DFT results

At the PBEsol+DMFT level, a substitutional Cr impurity at the Pt site (next to 6 Te) in VPt₃Se₆Te₂ (space group P3̄m1) (1 in 9) shows a largest long-lived d-shell local moment in the paramagnetic state of 3.133 Bohr magnetons and an instantaneous d-shell moment (maximum over sites) of 3.382 Bohr magnetons.

At the LDA level, the (100) surface of ordered Hg₀.₄Zn₀.₆S₀.₈Se₀.₂ (space group I4̄m2) (7.9 Å film) (remark: doubtful: it includes the strain energy of another functional's geometry) shows a specific surface energy of 0.54 J/m^2.

At the r2SCAN level, Zr₅Fe₂Pd (space group I4/mcm) shows a density of states within about 0.4 eV of the Fermi energy of 0.878 states/eV per atom.

At the PBEsol level, Zr₆GeSb₂ (space group P31m) shows a density of states within about 0.4 eV of the Fermi energy of 0.625 states/eV per atom.

At the PBE0 level, a neutral Se vacancy (site 5 of 6) in MgPb₃Sn₂Se₆ (space group P3m1) (36-atom cell) shows a computed maximum bandgap in the neighbourhood of the Fermi energy of 0.990 eV and a computed highest occupied to lowest unoccupied eigenvalue gap of 0.990 eV.

At the SevenNet-0 (machine-learned potential) level, LiAg4Zn4 (space group I4/mmm) shows a formation enthalpy of -0.12 eV atom⁻¹.

At the AM05 level, Cr₈Ru (space group I4/mmm) shows a density of states within about 0.4 eV of the Fermi energy of 1.028 states/eV per atom.

According to r2SCAN, a neutral Rh vacancy in MgMoRh₂ (space group P4/mmm) (32-atom cell) has an avg. 1NN radial relaxation around the defect (+ outward, − inward) of -0.004 angstrom and a maximum atomic displacement in the host lattice of 0.071 angstrom.

At the r2SCAN level, a neutral Ca vacancy (14-fold site) in Ca3PdAg2 (space group P4/mmm) (24-atom cell) (remark: doubtful) shows a density of states within about 0.4 eV of the Fermi energy of 0.475 states/eV per atom.

According to r2SCAN+D3(BJ), the (010) surface of In₅NP₃As (space group Cm) (6.1 Å film) has an ionisation energy of 5.28 eV.

According to r2SCAN+SOC, a neutral Si vacancy (site 6 of 6) in ordered Ge₂.₅Si₄.₅C (space group Pmm2) (32-atom cell) has a density of states within about 0.4 eV of the Fermi energy of 0.165 states/eV per atom.

At the r2SCAN level, the (010) surface of Cu₅Sb (space group C2/m) (3.7 Å film) shows a specific surface energy of 1.16 J/m^2.

According to LDA, the (110) surface of BaYAgSe₃ (space group Cmcm) (4.0 Å film) has an ionisation energy of 4.69 eV.

At the BEEF-vdW level, the (001) surface of Ti₂Fe₃Pt₄ (space group C2/m) (23.0 Å film) (remark: doubtful) shows an electron work function of 4.52 eV.

At the rev-vdW-DF2 level, TaMo₃Se₇Te (space group Cm) shows a density of states within about 0.4 eV of the Fermi energy of 0.372 states/eV per atom.

At the PBEsol level, Y2Sc3InN6 (space group P3m1) shows a computed maximum bandgap in the neighbourhood of the Fermi energy of 0.347 eV and a computed highest occupied to lowest unoccupied eigenvalue gap of 0.347 eV.

At the PBEsol+DMFT level, Hf₂TiN₃ (space group P2₁/m) shows a largest long-lived d-shell local moment in the paramagnetic state of 0.144 Bohr magnetons, an instantaneous d-shell moment (maximum over sites) of 1.456 Bohr magnetons and a quasiparticle mass enhancement of 1.134.

According to WC, a neutral In-on-La antisite (18-fold site) in La3Au8In3 (space group C2/m) (28-atom cell) has a density of states within about 0.4 eV of the Fermi energy of 0.482 states/eV per atom.

According to LDA, a substitutional Si impurity at the Ga site (site 1 of 3) in Ga₃AlN₃P (space group Pm) (1 in 12) (remark: doubtful: it includes the strain energy of another functional's geometry) has an energy of substitution of 0.35 eV.

According to rev-vdW-DF2, MgSn₇O₈ (space group Amm2) has a V/N of 17.8 A^3/atom.

At the HSEsol level, a substitutional Sc impurity at the Nb site (site 3 of 3) in Nb₃WS₈ (space group Cm) (1 in 12) shows a density of states within about 0.4 eV of the Fermi energy of 0.372 states/eV per atom.

At the PBEsol level, the (100) surface of In4PAs3 (space group Pmn21) (10.7 Å film) shows an electron affinity (EA) of 4.18 eV.

At the rev-vdW-DF2 level, BaCu₄As₂ (space group R3̄m) shows a density of states within about 0.4 eV of the Fermi energy of 0.284 states/eV per atom.

According to r2SCAN, a substitutional B impurity at the C site in Nb₃Mo₃CN₅ (space group P3m1) (1 in 4) has a unit-cell edge length a of 2.952 angstrom, a c-axis length of 16.56 angstrom, an average nearest-neighbor distance at the 6-coordinate dopant site of 2.194 angstrom and a volume change per atom of 0.279 %.